First-principles data

DFT-PBEsol run on RhCoP (space group P4/nmm, tetragonal) finished: volume = 11.6 Å³ per atom
rev-vdW-DF2 run on Sn2CdHgSe4 (space group Pm, monoclinic) (remark: doubtful: two programs disagree under rev-vdW-DF2) finished: volume = 30.5 Å³ per atom
MACE-MPA-0 (machine-learned potential) run on Lu2Cu2In (space group P4/mbm, tetragonal) finished: volume = 20.3 Å³ per atom
DFT-PBEsol run on CrRu2Pt3 (space group Amm2, orthorhombic) finished: volume = 13.8 Å³ per atom